Simulation summary

r2SCAN+rVV10 predicts that the etch step (*Ge)2(*SiH)Ge• + HF(g) → (*Ge)2(*SiH)GeF + H(g) (the dangling bond taking F from HF) on Si₀.₅Ge₀.₅(100)(2×1) with two H per dimer (one on each atom) (periodic slab with a lateral area of 1.22 nm²) (remark: one random arrangement of the alloy) has a bond length d_Ge–F in the product for the bond formed in the reaction of 1.77 Å.